tetragonal Ca1 F6 Fe1 Rb2 in No. 139 by r2SCAN+U -> hole effective mass in the ab plane 23 m_e
tetragonal Al1 Ca1 Ga1 Se4 in No. 125 by r2SCAN+rVV10 -> hole effective mass in the ab plane 0.58 m_e, hole mass parallel to the c-axis 1.4 m_e